Simulation summary

Q: What does HSE06 give for 2H-MoTe2 in P63/mmc (-1.5% uniaxial strain along [0001], other dimensions held)?
A: The theoretical band gap Eg is 1.1 eV.
In the lab, unstrained MoTe2 (P63/mmc) shows a band gap of 1.0 eV (indirect, bulk).

Task: estimate the HISS result for rhombohedral SnSTe in R-3m, rhombohedral (in the unit cell of TiSTe).
Answer: theoretical band gap Eg 0.0 eV

Q: What does DD-PBE0 give for tetragonal strontium tungstate?
A: The theoretical band gap Eg is 7.3 eV.

Task: estimate the HSE06 result for Sc2InGaN4 in C2/m.
Answer: theoretical band gap Eg 2.9 eV

Q: What does PBEsol0 give for Mg6SSe2Te3 in Pm?
A: The theoretical band gap Eg is 3.3 eV.

Task: estimate the r2SCAN result for monoclinic CsZnAs in C2/m, monoclinic (at a pressure of 1 GPa).
Answer: theoretical band gap Eg 1.4 eV

Q: What does PBE0 give for tetragonal Sr₂SeH₂ in I4/mmm, tetragonal (+6.75% shear, axes [110] and [001])?
A: The theoretical band gap Eg is 3.8 eV.

Task: estimate the LDA result for monoclinic SiS₂F₅ in C2/m, monoclinic (in the unit cell of SiSe₂F₅).
Answer: theoretical band gap Eg 0.0 eV

Task: estimate the B3LYP result for rhombohedral cesium lead bromide in R-3c, rhombohedral.
Answer: theoretical band gap Eg 3.3 eV

Task: estimate the TASK result for Ga2Al2BSb5 in R3m.
Answer: theoretical band gap Eg 0.0 eV

Task: estimate the HSE06 result for cubic YTiAl₄ in F-43m, cubic.
Answer: theoretical band gap Eg 0.0 eV

Task: estimate the PBEsol result for monoclinic CaSi₂O₅ in C2/c, monoclinic (in the unit cell of CaGe₂O₅).
Answer: theoretical band gap Eg 3.6 eV

Task: estimate the HSE06 result for rhombohedral ScIn₂AlN₄ in R-3m, rhombohedral (+3.6% biaxial strain in (0001), no Poisson relaxation).
Answer: theoretical band gap Eg 2.4 eV

Q: What does r2SCAN give for orthorhombic Hf₂AlN in Immm, orthorhombic?
A: The theoretical band gap Eg is 0.0 eV.

Q: What does GW (G0W0@PBEsol) give for orthorhombic Li₂SrGeSe₂S₂ in Fmm2, orthorhombic?
A: The theoretical band gap Eg is 3.1 eV.

Q: What does LDA give for monoclinic Ca₂SnPtO₆ in C2/m, monoclinic?
A: The theoretical band gap Eg is 1.5 eV.

Q: What does LDA give for tetragonal MnCd₃Se₄ in P-42m, tetragonal?
A: The theoretical band gap Eg is 0.5 eV.

Q: What does HSE06 give for tetragonal LaIrGe₂Sn in I4mm, tetragonal?
A: The theoretical band gap Eg is 0.0 eV.

Task: estimate the HSE06 result for monoclinic BaP in C2/m, monoclinic.
Answer: theoretical band gap Eg 0.3 eV

Q: What does r²SCANh give for trigonal Ca₄Zn₄S₅Se₃ in P3m1, trigonal?
A: The theoretical band gap Eg is 2.4 eV.

Q: What does HISS give for orthorhombic Ag₃InCu₂Sn₂ in Amm2, orthorhombic (remark: doubtful: it relaxed to a cell whose proportions differ from the given one's by over 8%)?
A: The theoretical band gap Eg is 0.0 eV.

Task: estimate the HSE06+D3(BJ) result for trigonal InGa₃Te₂S₂ in P3m1, trigonal.
Answer: theoretical band gap Eg 0.7 eV

Task: estimate the HSE06 result for TiSiO4 in I-4 (-1.5% biaxial strain in the (001) plane) (remark: doubtful: the result may owe much to the strain of another method's geometry).
Answer: theoretical band gap Eg 5.9 eV

Q: What does r²SCANh give for hexagonal GeSiC₂ in P-6m2, hexagonal (at a pressure of 1.5 GPa)?
A: The theoretical band gap Eg is 2.2 eV.

Task: estimate the PBEsol result for MgAg2GeS4 in I-4.
Answer: theoretical band gap Eg 1.2 eV

Q: What does HSE06 give for orthorhombic Sr₃Ga₂SnPb in Imm2, orthorhombic?
A: The theoretical band gap Eg is 0.0 eV.

Task: estimate the HSE06 result for tetragonal LaPtIn₃ in I4mm, tetragonal (-1% biaxial strain parallel to (001)).
Answer: theoretical band gap Eg 0.0 eV

Task: estimate the HISS+SOC result for K2AuBr2Cl2 in Cmmm.
Answer: theoretical band gap Eg 0.0 eV

Task: estimate the LDA result for trigonal Sc₂O₂Se in P-3m1, trigonal (in the unit cell of Sc₂O₂S).
Answer: theoretical band gap Eg 1.0 eV

Q: What does LAK give for tetragonal In₂AlAsSb₂ in I-4m2, tetragonal (+1.5% biaxial strain parallel to (001))?
A: The theoretical band gap Eg is 0.7 eV.

Task: estimate the PBEsol+DMFT result for monoclinic MgCuSe₂ in Cm, monoclinic.
Answer: theoretical band gap Eg 0.0 eV

Task: estimate the HSE06+D3(BJ) result for orthorhombic arsenic trifluoride in Pna2₁, orthorhombic.
Answer: theoretical band gap Eg 6.8 eV